First-principles data

bixbyite indium oxide (space group Ia-3), pair made of N replacing O and Si replacing In (N_O–Si_In), charge +3, C1 symmetry, local vibrational mode: the highest of 6, mainly a stretch of O-N by DFT (r2SCAN) (remark: its lab check passed, but had no case like this) => harmonic ¹⁴N → ¹⁵N isotope shift for the defect N atom -19.4 cm-1, Δω_harm (¹⁶O → ¹⁸O at an O site 1.37 Å from the defect N) -26.4 cm-1
α-quartz SiO₂(0001) with 9.7 geminal OH groups per nm², etch step (*O)2SiF(OH) + HF(g) → (*O)SiF2(OH) + *OH (HF breaking the Si-O back bond), in-plane supercell area: 1.44 nm2 by RPBE//r2SCAN+rVV10 (remark: not checked against measurements) => adsorption energy of the unreacted molecule (negative = exothermic) -0.24 eV, ΔE_rxn (separated reactants → product) 0.32 eV, product energy relative to the isolated reactants, at the most favourable site found -0.04 eV
cubic OsAl (space group Pm-3m), B interstitial (Bᵢ), B₂H₆/H₂ atmosphere at 1 bar per gas, in the absence of compound formation by DFT (r2SCAN) (remark: not checked against measurements; beyond the dilute limit, so only a formal value) => log₁₀ solubility of B (B/host atomic ratio) at 800 °C 0.7
Ru(CO)(acac) adsorbed on the (0001) facet of Ru, acac: acetylacetonate by rev-vdW-DF2 => shortest Ru(adsorbate)–Ru(surface) bond length 2.44 angstrom, nearest-neighbour O_ads–Ru_surf distance 2.22 angstrom, nearest-neighbour C_ads–Ru_surf distance 2.03 angstrom, maximum C–C bond distance in the adsorbate 1.50 angstrom, max. Ru-O bond length (adsorbate) 2.16 angstrom, max. C-O bond length (adsorbate) 1.30 angstrom
OH-terminated amorphous Al₂O₃ (7.2 OH nm⁻²), reaction CH3O3S* + H2 → MeSO3H + H* at a full inhibitor layer of methanesulfonic acid (bound by MeSO3H + OH* → CH3SO3* + H2O; 3.6 per nm²), A = 1.11 nm², P = 10 Pa by transition-state theory on optB88-vdW//r2SCAN+rVV10 (remark: r2SCAN+rVV10 missed its lab check on layers' densities and losses; a lower path may exist; one patch of a glass that a learned potential made; the loss may only thin the layer; the reference surface relaxed to a lower form; the slab has a lower form) => log10 of net reaction events per site per second at 150 °C, disregarding competing reactions -25.5, log10 of net reaction events per site per second at 250 °C, disregarding competing reactions -19.2, log10 of net reaction events per site per second at 350 °C, disregarding competing reactions -15.0, log10 of net reaction events per site per second at 450 °C, disregarding competing reactions -12.1
amorphous HfO₂ with a surface OH density of 6.7 nm⁻², surface Hf atom (bonded to 6 O, and to O of the adsorbate; 3.1 Å below the adsorbate-free surface's top heavy atom) beside intact adsorbed MoO2Cl2, areal coverage of 0.84 per square nanometer by HSE06 ΔSCF on r2SCAN+rVV10 geometries (remark: its lab check passed, but had no case like this; one small patch, and a learned potential made the glass; less sure for a transition metal in a compound) => Hf 4f7/2 core-level shift with respect to the substrate line 0.61 eV
one F atom on free-standing pristine monolayer 1H-WS2 by HSE06-D3(BJ) on r2SCAN+rVV10 geometries (remark: barely checked against measurements) => E(host) + E(free atom) − E(host + atom) at the lowest-energy site 1.04 eV, energy relative to ½ F2 (at its deepest site) -0.28 eV
gas-phase dissociative electron attachment e⁻ + Ti(MeCp)I3 → Ti(MeCp)I2 + I⁻ by B2GP-PLYP-D3(BJ)//ωB97X-D3(BJ) (remark: not checked against measurements) => thermodynamic threshold energy at 0 K -0.10 eV
P42/nmc Sr:ZrO₂ (6.25% Sr on the cation sublattice, 3.12% compensating V_O on the O sublattice, dopants filling adjacent (010) cation planes in sequence, indexed in the polar-phase cell), Zr₃₀Sr₂O₆₂ cell at its equilibrium lattice parameters by r2SCAN+rVV10 (remark: not checked against measurements) => VRH bulk modulus 200 GPa, Hill-averaged shear modulus 68 GPa
SiBrI adsorbed on Si-terminated Mo3Si(110) by rev-vdW-DF2 (remark: this method missed its lab check; some starts fell apart, so it may be short-lived) => ΔE_form (ref. HBr(g), SiH₄(g), HI(g), H₂(g)) -2.86 eV
the gas-phase dissociative electron attachment e⁻ + ZrCl2(OH) → ZrCl2 + OH⁻ by r2SCAN-D4//ωB97X-D3(BJ) (remark: not checked against measurements) => thermodynamic threshold energy at 0 K 3.98 eV
Si₃H₈* → SiH₃SiH₂SiH₂* + H* on Si-terminated C54-TiSi₂(111) with 10.3 Cl/nm² preadsorbed, periodic surface cell of 1.36 square nanometres by harmonic transition-state theory on RPBE//rev-vdW-DF2 (remark: the layer has a lower arrangement that the search missed; the surface itself rearranges; counts from the reactant's rearranged layer; the top may be too high, as its layer is in a higher form than the reactant's; may include a further rebuilding of the surface) => log10 γ (reaction probability per gas-phase collision with the surface, no blocking by the layer, 300 °C) -31.6